Formula & Case & Method & Remark & Energy change on moving the atom from the sixth atomic layer to a threefold second-layer site, negative if favourable [eV] & E(layer 4) − E(layer 6) [eV] \\
\hline
clean (111)A surface of GaAs with 2×2 reconstruction & neutral O atom on As's site, A = 1.66 nm² per surface cell & RPBE//r2SCAN+rVV10 & r2SCAN+rVV10 missed its lab check; includes a rearrangement of the surface & -1.03 & -0.03 \\